Simulation summary

crystal, system, theory, magnetic moment per atom [μB/atom]
monoclinic MnSb₂S₄, "(001)-plane biaxial strain: +1.5%, cell clamped out of plane", r2SCAN+rVV10, 0.71
double perovskite Ba₂CoMoO₆, under 4.5 GPa, LAK, 0.30